First-principles data

NiSi2 in Fm-3m, Au migration by the interstitial mechanism by r2SCAN -> net Bader charge of the Au atom in the transition state -1.17 e, Au magnetic moment at the saddle point 0.01 Bohr magnetons, relaxation volume ΔV_rel at the transition state 26.7 Å3, nearest gold-silicon distance at the transition state 2.30 Å, nearest gold-nickel distance at the transition state 2.46 Å
MoN in Pnma, added Au atom, having taken the site of one N, which it pushed off by r2SCAN -> Bader charge on Au -0.77 e, μ(Au) 0 Bohr magnetons, Ω_rel 25.7 Å3, shortest Au-Mo interatomic distance 2.44 Å, shortest Au-N interatomic distance 2.71 Å
4H-SiC, Au interstitial, 4H polytype, charge +1, on the Si site with 4 C at 1.89 to 1.90 Å, atom: Au with 4 C at 2.05 to 2.44 Å and 1 Si at 2.27 Å, part of the defect by r2SCAN -> ground-state Bader charge of Au -0.23 e
excess Au atom in non-crystalline Si₃N₄, in the +2 charge state, mean over the most stable site of each cell by r2SCAN (remark: a learned potential made the glass; charge or spin leaves the guest in some cells; the guest binds to a flaw of the glass in some cells) -> Bader charge on the Au atom 0.48 e, spin moment of the whole cell (N↑ − N↓) 1 Bohr magnetons
tetragonal Al₃Ru₂ in I4/mmm, Au dopant on a Ru site by r2SCAN -> Bader charge on Au -2.19 e, μ(Au) 0 Bohr magnetons, Ω_rel 4.4 Å3, shortest Au-Al interatomic distance 2.63 Å, shortest Au-Ru interatomic distance 2.94 Å
hexagonal TiB₂ in P6/mmm, vacancy-mediated migration of Au, replacing titanium, with a titanium-site vacancy as its partner by r2SCAN -> net Bader charge of the Au atom in the transition state -0.33 e, Au magnetic moment at the saddle point 0 Bohr magnetons, relaxation volume ΔV_rel at the transition state 10.4 Å3, nearest gold-boron distance at the transition state 2.25 Å, nearest gold-titanium distance at the transition state 2.64 Å
bare Au(111), surface Au atom (bonded to 9 Au, and to Mo of the adsorbate; level with the adsorbate-free surface's top heavy atom; Au-Au 2.82 to 2.97 Å, Au-adsorbate Mo 3.12 Å) beside the adsorbed product of the step MoCl5 → MoCl4* + Cl*, coverage 0.86 per nm² by r2SCAN on r2SCAN+rVV10 geometries (remark: the real surface's full reconstruction is left out; the product may have lower forms) -> Bader charge on Au in the ground state 0.00 e, Bader charge on core-ionised Au, counting the hole's positive charge 0.33 e
diamond-cubic Ge in Fd-3m, Au on Ge's site, at the measured lattice, charge +1, atom: Au with 4 Ge at 2.41 to 2.48 Å, part of the defect by r2SCAN (remark: the ground state's spin is unsure) -> ground-state Bader charge of Au -0.63 e